Calculated properties

Task: estimate the vdW-DF3-opt1 result for Ba2PdO4 (Cmmm).
Answer: V/N 19.4 Å^3/atom

Task: estimate the r2SCAN result for CsLiWO4 (I-4).
Answer: V/N 20.7 Å^3/atom

Task: estimate the r2SCAN result for ordered Mg0.25Hg0.25Zn0.5S (R3m).
Answer: V/N 21.8 Å^3/atom

Task: estimate the PET-MAD-S 1.6 (machine-learned potential) result for α-GaN (+2.4% uniaxial deformation along [1-100]).
Answer: strain energy 5.836 meV/atom and tension-positive uniaxial stress 6.924 GPa

Task: estimate the r2SCAN result for CaZnSn (F-43m).
Answer: electronic density of states near the Fermi level (within about 0.2 eV) 0.107 states/eV per atom, direction-averaged Drude plasma frequency 1.821 eV and direction-averaged resistivity scaling figure of merit (ρ_0λ) 81.53 10⁻¹⁶ Ω m²

Q: What does LDA give for CrCoPt2 (P4/mmm) (remark: doubtful)?
A: The magnetic moment is 0.28 μB/atom.

Task: estimate the r²SCAN+SOC result for Co2HfSi2 (I4/mmm) ((100) plane strained biaxially by -1.5%).
Answer: electronic density of states near the Fermi level (within about 0.2 eV) 0.443 states/eV per atom, strain energy 7.337 meV/atom and average in-plane stress (tensile positive) -6.077 GPa

Q: What does HSE06 give for Ba2CuAg (R3m)?
A: The formation energy from the elements is -0.15 eV/atom.

Task: estimate the HSE06 result for CuAgZnSiSTe3 (P1) ((001) plane strained biaxially by +1.6%, remaining dimensions unchanged).
Answer: wavenumber of the lowest-lying optical phonon at the Brillouin zone centre (negative if imaginary) 49.12 cm^-1

Q: What does MACE-MPA-0 (machine-learned potential) give for Sr5MgO6 (C2/m)?
A: The formation energy from the elements is -2.74 eV/atom.

Task: estimate the BEEF-vdW result for ordered Cd0.5Hg0.5Se (Cm).
Answer: V/N 31.3 Å^3/atom

Task: estimate the HSE06 result for ordered Hf0.5Zr0.5O2 (P-4m2) (+3% [001]/[110] shear strain).
Answer: computed E_g 5.98 eV